{"compound": "Zn2Cr5(PO4)6", "space_group": "P-1", "method": "r²SCAN+U", "Zn 3d orbital occupancy per atom": 9.9, "VBM-referenced center of mass of the occupied Zn 3d partial DOS [eV]": -6.77, "Cr 3d orbital occupancy per atom": 4.1, "VBM-referenced center of mass of the occupied Cr 3d partial DOS [eV]": -4.04, "P 3p orbital occupancy per atom": 1.0, "VBM-referenced center of mass of the occupied P 3p partial DOS [eV]": -8.04}
{"compound": "CaLa2Sn9", "space_group": "P4/mmm", "method": "r2SCAN", "Sn 5p orbital occupancy per atom": 2.5, "EF-referenced center of mass of the occupied Sn 5p partial DOS [eV]": -2.84}
{"compound": "Pd2Cu2Al3", "space_group": "R-3m", "method": "r2SCAN", "unscreened plasma energy of the conduction electrons [eV]": 7.75, "minimum Drude plasma frequency over polarization directions [eV]": 6.75, "lowest plasmon energy [eV]": 2.20, "spectral width of the transmission window above the plasmon [eV]": 0.00, "plasmonic quality factor −ε1/ε2 at 633 nm": 1.7, "absorptance averaged over the solar spectrum in the opaque limit [%]": 29}
{"compound": "BaLaCo4P4", "space_group": "P4/mmm", "method": "r2SCAN", "g(EF) [per eV per atom]": 0.46}
{"compound": "Y2Rh3Si5", "space_group": "Ibam", "method": "r2SCAN", "volume per atom [Å3/atom]": 16.3}
{"compound": "Sc3Cu2Zn", "space_group": "P-3m1", "method": "r2SCAN", "⟨V_Bader⟩(Sc) [Å3]": 11.8, "⟨V_Bader⟩(Cu) [Å3]": 23.0, "⟨V_Bader⟩(Zn) [Å3]": 23.3}
{"compound": "W2Rh3Zn", "space_group": "P4/mmm", "method": "r2SCAN", "average interband contribution to Im(ε) in the 800–2500 nm range": 32}
{"compound": "Ru2HfSi", "space_group": "Fm-3m", "method": "r²SCAN+SOC", "VB split-off energy [eV]": 0.11, "VB spin splitting [meV]": 0.00, "valence-band spin-splitting strength αv [eV Å]": 0.00, "energy separation of the spin-split conduction bands [meV]": 0.00, "spin-splitting parameter α of the conduction band [eV Å]": 0.00}
{"compound": "Ni2CoSe4", "space_group": "C2/m", "method": "r2SCAN", "magnitude of CQ(Co) [MHz]": 8.63, "Co NQR frequency ν_NQR (highest line) [MHz]": 1.73}
{"compound": "Mg3IrPd2", "space_group": "Cmmm", "method": "r2SCAN", "Ir 5d orbital occupancy per atom": 8.7, "EF-referenced center of mass of the occupied Ir 5d partial DOS [eV]": -2.11, "Pd 4d orbital occupancy per atom": 9.6, "EF-referenced center of mass of the occupied Pd 4d partial DOS [eV]": -3.19}
{"compound": "Ta3CSb", "space_group": "Cmcm", "method": "r2SCAN", "Fermi-level DOS including spin-orbit effects [per eV per atom]": 0.43}
{"compound": "Cs2K2HgBi2", "space_group": "R-3m", "method": "r²SCAN+rVV10 shifted to the HSE06 gap", "index of refraction at 589 nm for light polarized perpendicular to the c-axis": 2.63, "n (E ∥ c, λ = 589 nm)": 5.06}
{"compound": "LiICl4", "space_group": "P21/c", "method": "r²SCAN+SOC", "VB spin splitting [meV]": 0.00, "valence-band spin-splitting strength αv [eV Å]": 0.00, "energy separation of the spin-split conduction bands [meV]": 0.00, "spin-splitting parameter α of the conduction band [eV Å]": 0.00}
{"compound": "RbNaLaBr5", "space_group": "C2/c", "method": "r²SCAN+SOC", "VB spin splitting [meV]": 0.00, "valence-band spin-splitting strength αv [eV Å]": 0.00, "energy separation of the spin-split conduction bands [meV]": 0.00, "spin-splitting parameter α of the conduction band [eV Å]": 0.00}
{"compound": "Ti4Ta2Nb2W", "space_group": "P-1", "method": "r2SCAN", "electric field gradient Vzz at Ta [×10²¹ V/m²]": 4.29, "electric field gradient asymmetry η at the tantalum nucleus": 0.84, "magnitude of CQ(Ta) [MHz]": 329, "Ta NQR frequency ν_NQR (highest line) [MHz]": 65.1, "electric field gradient Vzz at Nb [×10²¹ V/m²]": -3.58, "electric field gradient asymmetry η at the niobium nucleus": 0.25}
{"compound": "Rb2PbMnCl6", "space_group": "Fm-3m", "method": "r²SCAN+U+rVV10", "formation energy [eV/atom]": -1.80}
{"compound": "HfTa2Si", "space_group": "Cmcm", "method": "r2SCAN", "Drude plasma energy ħΩ_p [eV]": 3.03, "rms electron group velocity at EF [×10⁵ m/s]": 3.32, "resistivity–mean free path product (ρλ) [×10⁻¹⁶ Ω m²]": 20.3, "lowest Drude plasma frequency [eV]": 2.73, "largest principal plasma frequency [eV]": 3.29, "ρλ product along the best axis [×10⁻¹⁶ Ω m²]": 18.4}
{"compound": "LuFe2Si2", "space_group": "I4/mmm", "method": "r2SCAN", "electric field gradient Vzz at Lu [×10²¹ V/m²]": -2.23, "electric field gradient asymmetry η at the lutetium nucleus": 0.00, "magnitude of CQ(Lu) [MHz]": 188, "Lu NQR frequency ν_NQR (highest line) [MHz]": 40.3, "electric field gradient Vzz at Fe [×10²¹ V/m²]": -0.44, "electric field gradient asymmetry η at the iron nucleus": 0.00}
{"compound": "In2GaSn3", "space_group": "C2/m", "method": "r2SCAN", "interband ε2 at 3 eV": 3.8, "interband ε2 at 5 eV": 3.4}
{"compound": "La2Au12Al7", "space_group": "P-6", "method": "r2SCAN", "La 5d PDOS at EF (states/eV/La atom)": 0.88, "La 4f PDOS at EF (states/eV/La atom)": 0.096, "Au 5d PDOS at EF (states/eV/Au atom)": 0.091, "Al 3p PDOS at EF (states/eV/Al atom)": 0.44}
{"compound": "Sc5MgGa4", "space_group": "P4/mmm", "method": "r2SCAN", "average Sc Bader charge [e]": 1.30, "average Ga Bader charge [e]": -1.54}
{"compound": "Rb4U3Se10", "space_group": "I4/mmm", "method": "r²SCAN+rVV10", "EF-referenced center of mass of the occupied Se 4p partial DOS [eV]": -1.75}
{"compound": "Sr2(CN2)ICl", "space_group": "Cm", "method": "r2SCAN", "electron density-of-states effective mass [m0]": 0.47, "effective density of states in the conduction band at 300 K [per cm³]": 8.2e+18, "splitting between the lowest and second-lowest conduction bands [eV]": 0.45, "mh* [m0]": 2.9, "valence band DOS mass [m0]": 3.5, "effective DOS Nv (T = 300 K) [per cm³]": 1.6e+20}
{"compound": "Na3PmDy2Te6", "space_group": "C2/m", "method": "r²SCAN+rVV10", "electron effective mass along a [m0]": 0.39, "conduction-band effective mass along b [m0]": 0.40, "conduction-band effective mass normal to the (001) plane [m0]": 0.60}
{"compound": "SrIn5Ga2", "space_group": "Immm", "method": "r2SCAN", "average Sr Bader charge [e]": 1.40, "average In Bader charge [e]": -0.09, "average Ga Bader charge [e]": -0.49}
{"compound": "TlSn(SO4)2", "space_group": "R-3", "method": "r2SCAN", "effective mass of conduction electrons within the a–b plane [m0]": 9.3}
{"compound": "SrZr4Se8", "space_group": "R-3m", "method": "r²SCAN+rVV10", "g(EF) [per eV per atom]": 0.36}
{"compound": "Mn2OF2", "space_group": "C2/c", "method": "r²SCAN+U", "volume per atom [Å3/atom]": 12.5}
{"compound": "Pd4Au3Zn", "space_group": "I4/mmm", "method": "r2SCAN", "nearest-neighbour Pd–Au distance [Å]": 2.72, "nearest-neighbour Pd–Zn distance [Å]": 2.72}
{"compound": "Ca2PtSn", "space_group": "P21/m", "method": "r2SCAN", "unscreened plasma energy of the conduction electrons [eV]": 2.38, "minimum Drude plasma frequency over polarization directions [eV]": 1.06, "lowest plasmon energy [eV]": 10.93, "plasmonic quality factor −ε1/ε2 at 633 nm": 0.23, "absorptance averaged over the solar spectrum in the opaque limit [%]": 50, "visible light transmission (VLT) through a 10 nm film [%]": 46}
{"compound": "Cu5SnO4(BO3)2", "space_group": "P21/c", "method": "r²SCAN+U", "computed energy band gap [eV]": 1.77}
{"compound": "CoCu14Ga", "space_group": "Amm2", "method": "r2SCAN", "shortest Cu–Cu bond length [Å]": 2.51, "nearest-neighbour Co–Cu distance [Å]": 2.52, "nearest-neighbour Co–Ga distance [Å]": 2.53}